According to r2SCAN+rVV10, Ba2Zn [I4/mmm] has an imaginary dielectric function ε_2 (interband only) at 3 eV of 5.8 and an imaginary dielectric function ε_2 (interband only) at 5 eV of 2.9.
At the r2SCAN+U level, SrCr2PaO8 [I-4m2] shows a 300 K effective density of valence-band states N_V of 1.1e+20 cm^-3, a splitting between the top valence band and the next same-spin band of 2.16 eV and a separation of the valence-band edges of the two spin channels of 0.12 eV.
At the r²SCAN level, Sr4Ag3In [Pmm2] shows an imaginary dielectric function ε_2 (interband only) at 3 eV of 4.6 and an imaginary dielectric function ε_2 (interband only) at 5 eV of 3.1.
According to r²SCAN, Pt3Zn2Ga [P-3m1] has a λ_dip (reflectance) of 420 nm and a R at the reflectance dip of 36 %.
At the r2SCAN+rVV10 level, KNa2AsBr6 [R3] shows an occupation n_3p per K atom of 6.0, a mean energy of the filled potassium 3p states measured from the valence band edge of -12.07 eV, an occupation n_4s per As atom of 2.0, a mean energy of the filled arsenic 4s states measured from the valence band edge of -9.14 eV, an occupation n_4p per As atom of 2.4 and an occupation n_4p per Br atom of 5.5.
According to r²SCAN, Gd3Mn2C6 [P63/m] has a mean atoms-in-molecules (AIM) basin volume for Gd of 16.8 Å³, a mean atoms-in-molecules (AIM) basin volume for Mn of 12.5 Å³ and a mean atoms-in-molecules (AIM) basin volume for C of 11.6 Å³.
At the r²SCAN level, TiVMo4 [P4/mmm] shows a DOS at the Fermi level of 0.63 per eV per atom.
At the r²SCAN level, O3-NaRhO2 [R-3m] shows a bulk modulus B_0 of 135 GPa.
According to r²SCAN, Ca3IrAl3Si2 [P-62m] has a magnitude of the Al quadrupole coupling constant of 6.49 MHz, a highest Al NQR frequency of 1.84 MHz, an EFG V_zz (Si) of -4.73 ×10²¹ V/m² and an EFG asymmetry (Si) of 0.00.
At the r²SCAN level, Li2Ga [Cmcm] shows an imaginary dielectric function ε_2 (interband only) at 0.5 eV of 13, an imaginary dielectric function ε_2 (interband only) at 0.75 eV of 10, an imaginary dielectric function ε_2 (interband only) at 1 eV of 8.9, an imaginary dielectric function ε_2 (interband only) at 1.25 eV of 8.0, an imaginary dielectric function ε_2 (interband only) at 1.5 eV of 8.5 and an imaginary dielectric function ε_2 (interband only) at 2 eV of 13.
At the r²SCAN level, Sc4Co2In5 [P2/m] shows a volume of 20.4 Å^3/atom.
At the r2SCAN+rVV10 level, CsRbFe2Se4 [C2] shows a hole mass 12° off the c-axis of 0.63 m0, an effective hole mass parallel to b of 1.1 m0 and a hole effective mass at 12° from the normal to the bc plane of 4.2 m0.
According to r2SCAN+U, RaMn(SO4)2 [C2/m] has an EFG V_zz (S) of -0.66 ×10²¹ V/m², an EFG asymmetry (S) of 0.14, a magnitude of the S quadrupole coupling constant of 1.10 MHz and a highest S NQR frequency of 0.553 MHz.
At the r2SCAN+U level, AlPuF6 [Fm-3m] shows a minimum Al–F interatomic distance of 1.81 Å and a minimum Pu–F interatomic distance of 2.30 Å.
According to r2SCAN+U, BaYFe2O5 [P4/mmm] has an electron mass m* in the basal (ab) plane of 9.1 m0 and a conduction-band effective mass along c of 5.7 m0.
According to r2SCAN+rVV10, C10H16 [P-421c] has a bulk modulus B_0 of 12 GPa.